Simulation summary

We ran DFT-HSE06 on trigonal MnTiHfBa3O9 [P3m1] (remark: doubtful: it includes the strain energy of another functional's geometry) and found that its energy of mixing from Ba3Hf2MnO9 and Ba3Ti2MnO9 in the P-3m1 structure is -0.062 meV/atom.